- Cu$_{5}$AgSn$_{2}$Sb$_{2}$ [#6]: r²SCAN volume 17.7 Å³ per atom